DFT results

Task: estimate the PBEsol result for a substitutional Co impurity at the Ti site in TiCr₂ (space group Fd3̄m) (1 in 8).
Answer: energy of substitution 1.71 eV

Task: estimate the r²SCAN-L result for a substitutional Br impurity at the Se site in Pd₅InSe (space group P4/mmm) (1 in 4) (remark: doubtful: it includes the strain energy of another functional's geometry).
Answer: energy of substitution 1.33 eV

Task: estimate the PET-OMAD-S (machine-learned potential) result for a substitutional Se impurity at the As site (site 2 of 4) in InGa₂Al₃As₆ (space group R3) (1 in 24).
Answer: energy of substitution -0.55 eV

Q: What does SevenNet-l3i5 (machine-learned potential) give for a substitutional Sn impurity at the Si site (next to 6 Ni and 2 Si) in PtNi₃Si₄ (space group P2₁/m) (1 in 16)?
A: The energy of substitution is 0.91 eV.

Task: estimate the PBEsol result for a substitutional Ga impurity at the Au site in Au₂In₃Sb (space group P4̄m2) (1 in 8).
Answer: energy of substitution 0.85 eV

Q: What does LDA give for a substitutional Hg impurity at the B site in magnesium boron nitride (Mg₃BN₃) (space group P4/mmm) (1 in 8) (remark: doubtful: it includes the strain energy of another functional's geometry)?
A: The energy of substitution is 4.10 eV.

Q: What does LDA give for a substitutional Nb impurity at the S site in BaMgS₂O₈ (space group R3̄) (1 in 8) (remark: doubtful: it includes the strain energy of another functional's geometry)?
A: The energy of substitution is 0.33 eV.

Q: What does SevenNet-0 (machine-learned potential) give for a substitutional In impurity at the Sn site (site 2 of 3) in La₂Pd₃TiSn₄ (space group C222) (1 in 12)?
A: The energy of substitution is 0.18 eV.